DFT results

Mo_i (intralayer) in free-standing monolayer 2H-WS2; r2SCAN+rVV10 (remark: the same atoms are lower as another defect; not checked against measurements); formation energy when neutral (from bcc Mo): 5.22 eV
bimolecular gas-phase exchange HfHCl3 + SiH4 → HfH2Cl2 + SiH3Cl; transition-state theory with Eckart tunneling on ωB97M-V//ωB97X-D3(BJ) (remark: not checked against measurements); log10 of the reaction probability per collision (100 °C, high-pressure limit): -19.3; log10 of the reaction probability per collision (200 °C, high-pressure limit): -16.2; log10 of the reaction probability per collision (300 °C, high-pressure limit): -14.1; log10 of the reaction probability per collision (400 °C, high-pressure limit): -12.6
Ruddlesden-Popper-type Sr5Ti4O13 with tin substituting for 1 of the titanium atoms in 2 formula units, SG C2, stress = 0; r2SCAN+rVV10 (remark: not checked against measurements); share of O in the valence band edge: 0.98; share of Ti in the conduction band edge: 0.95
α-cristobalite SiO2(101) with 4.9 single silanols per nm², reaction O-TiBr3* + H2O → O-TiBr2(OH)* + HBr (co-reactant's ligand exchange; following O-H* + TiBr4 → O-TiBr3* + HBr; the grafted Ti is bonded to one O of the surface), 1.63 nm² cell; HSE06-D3(BJ)//r2SCAN+rVV10 with a ωB97M-V cluster correction (remark: not checked against measurements); adsorption energy before reaction (negative if bound): -1.04 eV; reaction energy (from the separated reactants to the separated products): 0.01 eV; reaction energy (from the separated reactants to the adsorbed products, before desorption): -0.38 eV; desorption energy of the gaseous product: 0.39 eV
BCl3 on GaN(10-10) with every top Ga capped by one NH2 and every top N capped by one H, molecular adsorption, coverage 1.01 nm⁻²; HSE06-D3//r2SCAN+rVV10 (remark: not checked against measurements); adsorption energy (negative if bound): -2.08 eV
splitting of the silicon model compound SiF3-SiH2SiH3 at the Si-Si bond by the OH⁻ anion in water, extra explicit waters: 3, etchant: 1 M, mechanism: associative; ωB97M-V/SMD//B3LYP-D4 (remark: this method missed its lab check); electronic energy of the reactant complex relative to the separated reactants: -24.8 kJ/mol; electronic energy of the first intermediate relative to the separated reactants (adduct): -49.0 kJ/mol; electronic energy of the second transition state relative to the separated reactants (2 H transfers): -48.4 kJ/mol; electronic energy of the second intermediate relative to the separated reactants (adduct): -149.4 kJ/mol; electronic energy of the third transition state relative to the separated reactants (Si-Si breaks): -80.9 kJ/mol; electronic energy of the third intermediate relative to the separated reactants (with the bond broken and a new group on the center): -91.4 kJ/mol
Sr/Hf co-doped rocksalt AlN with 12.5% Sr and 12.5% Hf on the cation sites, cell and ions relaxed to zero stress, single Al36Sr6Hf6N48 SQS cell; DFT (PBEsol) (remark: the same calculation in r2SCAN+rVV10 missed its lab check); energy relative to the wurtzite phase: 261.1 meV per formula unit
monoclinic ZrO2 in P21/c, La on Zr's site next to Ti on Zr's site, charge -2, spin 1/2, about C1 symmetry, nucleus: Zr with 7 O at 2.05 to 2.32 Å, 3.55 Å from the atom with the most spin; HSE06 hybrid DFT; net spin on the atom (in its Voronoi cell): 0.004 electrons; net s spin on the atom (in its PAW sphere): 0.001 electrons; net d spin on the atom (in its PAW sphere): 0.003 electrons
Si (elemental silicon), nearest-neighbor Te_Si–Va_Si pair, charge 0, spin 1, about C3v symmetry, nucleus: Si with 4 Si at 2.35 to 2.37 Å, 2.37 Å from the atom with the most spin, mean of 6 alike; HSE06 hybrid DFT (remark: the ground state is unsure; the isotropic part lacks core polarization); isotropic ²⁹Si hyperfine coupling a: -10.2 MHz; axial ²⁹Si hyperfine coupling b (A∥ = a + 2b): -2.33 MHz
4H-SiC in P63mc, Mg on Si's site, 4H polytype, charge +1, C3v symmetry, local vibrational mode: the 2nd highest of 3, mostly of atoms other than the defect's Mg, degenerate, in a phonon gap; RPBE at r2SCAN's lattice (remark: its lab check passed, but had no case like this); harmonic wavenumber: 644 cm-1
Ni(111) surface, no adsorbates or surface termination groups, reaction N2H4 → NHNH2* + H* (dissociative adsorption), 0.83 nm² supercell; transition-state theory on rev-vdW-DF2//r2SCAN+rVV10 (remark: r2SCAN+rVV10 missed its lab check on barriers); log10 of the rate of crossing the barrier in s⁻¹ (from the gas at 1 Torr, per free site, 300 °C): 4.4; log10 of the rate of crossing the barrier in s⁻¹ (from the gas at 1 Torr, per free site, 400 °C): 3.9; log10 of the rate constant of crossing the barrier in s⁻¹ (from the adsorbed state, 100 °C): 2.3; log10 of the rate constant of crossing the barrier in s⁻¹ (from the adsorbed state, 200 °C): 4.5; log10 of the rate constant of crossing the barrier in s⁻¹ (from the adsorbed state, 300 °C): 6.0; log10 of the rate constant of crossing the barrier in s⁻¹ (from the adsorbed state, 400 °C): 7.0
amorphous GeSe, reaction Ge-Ge + HF → Ge-F + H-Ge of one molecule with one Ge-Ge bond, at one 2.59 Å bond picked for a low transition state, with the attacked Ge bonded to 2 Se and 1 Ge, and the leaving Ge to 3 Se and 1 Ge at angles of 107°, 116° and 122° to the bond; transition-state theory on r2SCAN+rVV10 (remark: not checked against measurements; a learned potential made the glass; may be several orders of magnitude too high; no tunnelling or back reaction); log10 of the rate constant in s⁻¹ (once the molecule is beside the bond, 25 °C): 2.0; log10 of the rate per bond in s⁻¹ (in equilibrium with the gas at 1 bar, 25 °C): -2.8
reactant complex of the gas-phase oxidative addition Cu(acac) + Si2H6 → Cu(SiH3)2(acac), singlet; acac: acetylacetonate; ωB97M-V//ωB97X-D3(BJ) (remark: not checked against measurements); enthalpy at 298 K relative to the separated reactants: -83.4 kJ/mol
H/Si(111), reaction Cl(g) + H* → HCl(g) (abstraction by a radical) at a surface Si atom, cell area 1.15 nm²; r2SCAN+rVV10 (remark: other bonds change too); zero-point correction to the reaction energy (from the separated reactants to the separated products): -0.03 eV
InP (indium monophosphide), nearest-neighbor Mg_In–P_In pair, charge 0, spin 1/2, about C1 symmetry, nucleus: P with 3 P at 2.23 to 2.27 Å, part of the defect, 2.64 Å from the atom with the most spin; PBEsol on HSE06 geometries; net spin on the atom (in its Voronoi cell): 0.157 electrons
beta-trisilicon tetranitride, nearest-neighbor Mg_Si–Mg_Si pair, lowest-energy configuration for each charge state; r2SCAN meta-GGA (remark: the pair may not be bound; not checked against measurements); relaxation volume (charge -3, Fermi level at the valence band top): 20.3 Å³; relaxation volume (charge -3, Fermi level at the conduction band bottom): 13.3 Å³